- Hf (hafnium) (#194), potassium on a lattice site: optB86b-vdW on r²SCAN geometries (remark: not checked against measurements) solution energy of K relative to bulk K 3.53 eV
- amorphous multicomponent oxide with In, Ga and Zn cations in a mole ratio of 1:3:6, O atom (of those within 4 Å) whose 1s level changes most at an O vacancy (charge +2): HSE06 ΔSCF on r²SCAN geometries (remark: not checked against measurements; a learned potential made the glass; without the cell's charged background, about 0.2 eV higher per unit of positive charge; some sites aren't minima in HSE06; most sites include a lasting rearrangement of the glass) O 1s BE shift vs. the defect-free film's O mean (average of 37 sites) 0.37 eV, lowest of 37 site-resolved oxygen 1s binding-energy shifts, with the oxygen mean in the defect-free film taken as zero -0.92 eV, highest O 1s core-level shift among 37 sites, relative to the mean O 1s binding energy of the defect-free film 1.23 eV, mean core-level binding-energy shift ΔE_B of O 1s (4 sites bonded to 2 Ga and 1 Zn, zero at the O average of the defect-free film) 0.39 eV, mean core-level binding-energy shift ΔE_B of O 1s (3 sites bonded to 2 Ga and 2 Zn, zero at the O average of the defect-free film) 1.06 eV, mean core-level binding-energy shift ΔE_B of O 1s (3 sites bonded to 1 Ga and 2 Zn, zero at the O average of the defect-free film) -0.24 eV
- an extra Cl atom in amorphous Ta75Si25, mean over cells, at the most stable site: r2SCAN meta-GGA (remark: a most stable site has a host atom moved to another place, and a lower one may have been missed; a learned potential made the glass) closest host-atom distance from Cl 2.38 Å, number of nearest neighbours of Cl 6.3
- Al2O3 on Ga-terminated GaAs(001), O atom (bonded to 1 Al at 1.76 Å, 1 Ga at 1.85 Å and 1 Mg at 1.99 Å; bonded to the added Mg; 0.5 Å into the amorphous Al2O3 from the interface) at a Ga dangling bond (backed by two As and one O) with Mg in place of the Ga (charge 0; at the interface) in a stack: PBEsol ΔSCF on HSE06 geometries (remark: atoms' shifts narrowly missed their lab check; one small model of the interface; includes a wider rearrangement of the stack; atoms move off their sites; the defect has rebonded away from its first site) core-level shift (CLS) of O 1s from its mean binding energy inside the pristine (defect-free) amorphous Al₂O₃ -1.66 eV, initial-state (IS) core-level shift ΔE_IS of O 1s, with the mean binding energy inside the defect-free amorphous Al₂O₃ taken as zero -0.77 eV, core-hole relaxation contribution to the O 1s chemical shift vs. the defect-free a-Al₂O₃ interior average -0.89 eV
- chd adsorbed on Ru(0001) precovered with 1.3 cod per nm², 1.59 nm² cell, chd: 1,3-cyclohexadiene, cod: 1,5-cyclooctadiene: optB88-vdW//rev-vdW-DF2 (remark: the same calculation in rev-vdW-DF2 missed its lab check on clean surfaces; an adsorbed state may be short-lived; the clean surface's cell may differ in width) ΔE_ads relative to the clean surface (positive = weaker adsorption) 0.34 eV
- shorted FeCAP made of (001)-oriented Pca21 ZrO₂ and Mo(110) electrodes, 8 cation planes thick, bcc Mo strained to fit the film, abrupt single-domain model, polarization counted from cubic fluorite, with 1/2 F added for each outermost cation at its top interface, at the bottom electrode: PBEsol on r²SCAN+rVV10 geometries (remark: the same calculation in r2SCAN+rVV10 missed its lab check; includes any change in the interface's bonding) ΔΦ_B for electrons (P away from electrode − P toward electrode) -0.01 eV
- zinc-blende GaAs (F-43m), Be on Ga's site next to a vacancy of As, charge +2, C3v symmetry, local vibrational mode: the 2nd highest of 2: PBEsol at r²SCAN's lattice ω_harm (64-site cell, 1 k-point) 302 1/cm
- ferroelectric orthorhombic hafnium dioxide, fluorine-aluminum pair (F_O–Al_Hf), charge +1, spin 1/2, on the O site with 3 Hf at a mean 2.10 Å, about C1 symmetry, nucleus: O with 3 Hf at 2.01 to 2.21 Å, 2.78 Å from the atom with the most spin: HSE06 hybrid DFT (remark: a lower, rearranged state exists; the electron may be partly the host's own) local p-channel spin population (PAW-sphere projection) 0.027 electrons